Calculated properties

Within PBEsol on HSE06 geometries, H at an interstitial site (Hᵢ) in 4H-SiC (4H polytype, charge 0, spin 1/2, about C3v symmetry, nucleus: C with 4 Si at 1.88 to 1.89 Å, 2.31 Å from the atom with the most spin, mean of 3 alike) (remark: this charge is never the stable one) is found to have a ¹³C Fermi contact term a of 15.7 MHz, a ¹³C anisotropic hyperfine parameter b (A∥ = a + 2b) of 3.81 MHz and a Voronoi spin population of the atom of 0.036 electrons.